First-principles data

1. Ge6S2Se3Te (P2/m): r²SCAN+rVV10 volume 21.7 Å³/atom
2. Al3InN4 (P-43m): SCAN+rVV10 volume 11.5 Å³/atom
3. Mo5 Ta1 (Cmmm): PET-OMAD-S (machine-learned potential) volume 15.7 Å³/atom
4. Ti1 W3 (Fm-3m): mBEEF volume 15.3 Å³/atom
5. C1 N4 Ta3 V2 (P3m1): GGA-PBEsol volume 9.9 Å³/atom
6. Cd4S3Te (Cm): PBEsol+D3(BJ) volume 26.1 Å³/atom
7. Al1 Ga1 N2 (P4/nmm), under 4 GPa pressure: r²SCAN volume 8.7 Å³/atom
8. Ti2RuRh (Fm-3m): LDA volume 13.9 Å³/atom
9. BaIrSiO6 (P312), -1% uniaxial strain along [11-20]: r²SCAN+rVV10 volume 13.7 Å³/atom
10. Ir1 Mn1 Sn1 Ti1 (F-43m): HISS+SOC volume 14.7 Å³/atom
11. Au1 Ir1 V4 (P4/mmm): HSE volume 13.9 Å³/atom
12. Li2RbPS4 (I-42m): r²SCAN volume 22.6 Å³/atom